Simulation summary

At the DD-PBE0 on HSE06 geometries level, a fluorine-on-oxygen substitution complexed with a chlorine-on-oxygen substitution in m-ZrO2 (charge +1, spin 1/2, on the O site with 3 Zr at a mean 2.09 Å and the O site with 3 Zr at a mean 2.09 Å, about C1 symmetry, nucleus: Zr with 7 O at 2.05 to 2.28 Å, 3.18 Å from the atom with the most spin) (remark: hardly checked against measurements for such a metal; much of the isotropic part may be the PAW potential's error; the isotropic part is numerically unsure by about 3 MHz; the orbital term is left out, and may be large; the isotropic part lacks core polarization) shows an a_iso(⁹¹Zr) of 21.4 MHz.